DFT results

formula & symmetry & functional & result \\
\hline
Hf$_2$Hg & I4/mmm & r2SCAN & volumetric mass density 14.35 g/cc; E$_{hull}$ (compound itself excluded from the hull) -37 meV atom⁻¹; cohesive energy 4.56 eV per atom; total DOS at the Fermi energy 0.70 per eV per atom \\
RePt$_2$ & P$\bar{3}$m1 & r2SCAN+rVV10 & volumetric mass density 21.50 g/cc; E$_{hull}$ (compound itself excluded from the hull) 99 meV atom⁻¹; cohesive energy 6.82 eV per atom; total DOS at the Fermi energy 0.88 per eV per atom \\
Mg3PN & Pnma & r2SCAN & volumetric mass density 2.72 g/cc; E$_{hull}$ (compound itself excluded from the hull) -21 meV atom⁻¹; cohesive energy 3.55 eV per atom \\
thallium iridate (Tl$_2$Ir$_2$O$_7$) & Fd$\bar{3}$m & r2SCAN & volumetric mass density 11.25 g/cc; E$_{hull}$ (compound itself excluded from the hull) -51 meV atom⁻¹; cohesive energy 4.41 eV per atom; total DOS at the Fermi energy 0.28 per eV per atom \\
In3Se4S & Cm & r2SCAN+rVV10 & volumetric mass density 5.56 g/cc; E$_{hull}$ (compound itself excluded from the hull) 103 meV atom⁻¹; cohesive energy 3.28 eV per atom; total DOS at the Fermi energy 0.37 per eV per atom \\
YFe$_2$O$_5$ & P2$_1$/c & r2SCAN+U & volumetric mass density 5.18 g/cc \\
PbSc$_{11}$Ga$_4$O$_{24}$ & P1 & HSE06 & volumetric mass density 4.89 g/cc \\
Zr$_{32}$O$_9$N$_{27}$ & P31m & r2SCAN & volumetric mass density 6.70 g/cc; E$_{hull}$ (compound itself excluded from the hull) 132 meV atom⁻¹; cohesive energy 7.12 eV per atom; total DOS at the Fermi energy 0.18 per eV per atom \\
Li$_2$HgGeTe$_4$ & I$\bar{4}$2m & r2SCAN+rVV10 & volumetric mass density 5.43 g/cc; E$_{hull}$ (compound itself excluded from the hull) 18 meV atom⁻¹; cohesive energy 2.75 eV per atom \\
MgZn$_2$As$_2$ & P$\bar{3}$m1 & r2SCAN & volumetric mass density 5.33 g/cc; E$_{hull}$ (compound itself excluded from the hull) -20 meV atom⁻¹; cohesive energy 2.51 eV per atom \\
CaGa$_2$AlAs$_3$ & R3m & r2SCAN+rVV10 & volumetric mass density 4.52 g/cc; E$_{hull}$ (compound itself excluded from the hull) 7 meV atom⁻¹; cohesive energy 3.75 eV per atom \\
Mg$_2$Ti$_7$O$_2$N$_7$ & I4/mmm & r2SCAN+rVV10 & volumetric mass density 5.03 g/cc; E$_{hull}$ (compound itself excluded from the hull) 31 meV atom⁻¹; cohesive energy 6.51 eV per atom; total DOS at the Fermi energy 0.32 per eV per atom \\
Sr$_3$La$_2$Te$_2$O$_{12}$ & P2$_1$/c & r2SCAN & volumetric mass density 5.70 g/cc; E$_{hull}$ (compound itself excluded from the hull) 30 meV atom⁻¹; cohesive energy 5.35 eV per atom \\
KCa$_2$Mo$_2$O$_8$(OH)·H$_2$O & Cm & r2SCAN & volumetric mass density 3.09 g/cc; E$_{hull}$ (compound itself excluded from the hull) 14 meV atom⁻¹; cohesive energy 5.13 eV per atom \\
CuAlP$_4$ & P4$_1$ & r2SCAN & volumetric mass density 3.13 g/cc; E$_{hull}$ (compound itself excluded from the hull) 19 meV atom⁻¹; cohesive energy 3.84 eV per atom \\
YP3O9 & C2221 & r2SCAN & volumetric mass density 3.29 g/cc; E$_{hull}$ (compound itself excluded from the hull) 11 meV atom⁻¹; cohesive energy 5.79 eV per atom \\